First-principles data

## ReB2-type RuB2 (P63/mmc), (10-10) surface, 10.0 Å film
DFT (LDA) results
remark: doubtful: it includes the strain energy of another functional's geometry
γ_surf: 2.64 J m-2

## Cu2Pt(10-10) surface (P-3m1, trigonal), thickness t = 4.6 Å
r2SCAN+D3(BJ)-ATM+SOC results
γ_surf: 2.09 J m-2

## BrCl2LiMg(100) surface (P2_1/m, monoclinic), thickness t = 12.5 Å
HISS+SOC results
remark: doubtful: it includes the strain energy of another functional's geometry
γ_surf: 0.21 J m-2

## AgBi2Ni(10-10) surface (P-3m1, trigonal), thickness t = 11.1 Å
r2SCAN+rVV10 results
γ_surf: 0.82 J m-2

## AlBNP (P3m1), (11-20) surface, 4.7 Å film
TPSS results
remark: doubtful: it includes the strain energy of another functional's geometry
γ_surf: 1.36 J m-2

## Ca3Mg4Y2(10-10) surface (P-3m1, trigonal), thickness t = 9.5 Å
DFT-r2SCAN results
γ_surf: 0.87 J m-2

## CdHg2S3(100) surface (Imm2, orthorhombic), thickness t = 10.4 Å
DFT-PBEsol results
γ_surf: 0.31 J m-2

## heazlewoodite-type Ni3Se2(10-10) surface, thickness t = 5.1 Å
MACE-MPA-0 (machine-learned potential) results
γ_surf: 0.76 J m-2

## Au5Zn2(001) surface (C2/c, monoclinic), thickness t = 11.0 Å
SevenNet-0 (machine-learned potential) results
γ_surf: 0.63 J m-2

## GaIn2Mg3(010) surface (Cmmm, orthorhombic), thickness t = 20.4 Å
r2SCAN+SOC results
remark: doubtful: it includes the strain energy of another functional's geometry
γ_surf: 0.68 J m-2

## GaMgSc(001) surface (Pnma, orthorhombic), thickness t = 4.1 Å
BEEF-vdW results
remark: doubtful: it includes the strain energy of another functional's geometry
γ_surf: 1.16 J m-2

## Pd8Au2Te (C2/m), (110) surface, 11.6 Å film
OFR2 results
remark: doubtful: it includes the strain energy of another functional's geometry
γ_surf: 1.54 J m-2

## IrTe5(010) surface (C2/m, monoclinic), thickness t = 8.1 Å
PET-OMat-S (machine-learned potential) results
γ_surf: 0.49 J m-2

## BrCsO4(001) surface (I4_1/amd, tetragonal), thickness t = 14.8 Å
DFT-PBEsol results
γ_surf: 0.08 J m-2

## Co3Ni2Pt3(100) surface (Immm, orthorhombic), thickness t = 7.3 Å
PET-OMat-S (machine-learned potential) results
γ_surf: 2.23 J m-2

## ZrNb2MoN4 (P3m1), (11-20) surface, 6.0 Å film
PET-MAD-S 1.6 (machine-learned potential) results
γ_surf: 2.22 J m-2

## AgCaF3(11-20) surface (R3c, rhombohedral), thickness t = 11.9 Å
HISS results
remark: doubtful: it includes the strain energy of another functional's geometry
γ_surf: 0.48 J m-2

## ordered MgZr0.5Ti0.5(110) surface (P4mm, tetragonal), thickness t = 4.2 Å
WC results
remark: doubtful: it includes the strain energy of another functional's geometry
γ_surf: 1.29 J m-2

## Pd8AuSn2 (Immm), (010) surface, 10.8 Å film
PET-OMat-S (machine-learned potential) results
γ_surf: 1.28 J m-2

## AlCu6(11-20) surface (R-3m, rhombohedral), thickness t = 3.9 Å
r2SCAN+D3(BJ)-ATM results
remark: doubtful: it includes the strain energy of another functional's geometry
γ_surf: 1.92 J m-2

## Ti3Ir2CuGaAl2 (Amm2), (010) surface, 18.6 Å film
vdW-DF-C09 results
remark: doubtful: it includes the strain energy of another functional's geometry
γ_surf: 2.85 J m-2

## ordered W0.8Mo0.2(100) surface (I4/m, tetragonal), thickness t = 10.6 Å
PET-OMAD-S (machine-learned potential) results
γ_surf: 3.81 J m-2

## LaO3Ti(100) surface (C2/m, monoclinic), thickness t = 13.1 Å
optB86b-vdW results
remark: doubtful: it includes the strain energy of another functional's geometry
γ_surf: 0.68 J m-2

## HgPb2S3(010) surface (C2/m, monoclinic), thickness t = 14.8 Å
DFT (LDA) results
remark: doubtful: it includes the strain energy of another functional's geometry
γ_surf: 0.29 J m-2

## MgPdPtZr(110) surface (F-43m, cubic), thickness t = 11.4 Å
DFT-PBEsol results
γ_surf: 1.49 J m-2

## Ca2CdSb2(010) surface (Pnma, orthorhombic), thickness t = 9.2 Å
HSE03 results
remark: doubtful: it includes the strain energy of another functional's geometry
γ_surf: 0.76 J m-2

## As2AuCs3K2(11-20) surface (R-3m, rhombohedral), thickness t = 8.9 Å
DFT-HSE06 results
remark: doubtful: it includes the strain energy of another functional's geometry
γ_surf: 0.31 J m-2

## Cu3Sn2Bi (P63/mmc), (10-10) surface, 10.9 Å film
r2SCAN+SOC results
remark: doubtful: it includes the strain energy of another functional's geometry
γ_surf: 0.60 J m-2

## PbTiO3 (C2/m), (010) surface, 7.6 Å film
DFT (LDA) results
remark: doubtful: it includes the strain energy of another functional's geometry
γ_surf: 0.71 J m-2

## Ag2O4Se(001) surface (Fddd, orthorhombic), thickness t = 6.3 Å
DFT-HSE06 results
γ_surf: 0.27 J m-2

## powellite (CaMoO4), (101) slab, thickness t = 9.5 Å
HISS results
remark: doubtful: it includes the strain energy of another functional's geometry
γ_surf: 0.59 J m-2

## SbY2(100) surface (I4/mmm, tetragonal), thickness t = 6.6 Å
HISS+SOC results
remark: doubtful: it includes the strain energy of another functional's geometry
γ_surf: 0.91 J m-2